Calculated properties

formula; case; method; remark; result
Al vacancy near the interface of Si₃N₄ on the polar faces of Al₀.₂₅Ga₀.₇₅N; site 5.8 Å inside Al₀.₂₅Ga₀.₇₅N from interface 1, where the metal face (0001) of Al₀.₂₅Ga₀.₇₅N meets Si₃N₄, with 4 N nearest neighbours; TASK; "one site in one model; one charge is only metastable; the defect moves or rebonds away from this site; the same calculation in HSE06 missed its lab check"; "E_t − E_v (+4/+3), Al₀.₂₅Ga₀.₇₅N -0.07 eV; E_t − E_v (+1/0), Al₀.₂₅Ga₀.₇₅N -0.18 eV"
N vacancy near the interface of SiO₂ on the polar faces of Al₀.₂₅Ga₀.₇₅N; d = 3.2 Å from interface 2 into Al₀.₂₅Ga₀.₇₅N, (0001̄) N-face of Al₀.₂₅Ga₀.₇₅N abutting SiO₂, NN: 2 Al + 2 Ga; TASK; "one site in one model; includes a wider rearrangement of the stack; the same calculation in HSE06 missed its lab check"; E_t − E_v (+3/+2), Al₀.₂₅Ga₀.₇₅N 0.81 eV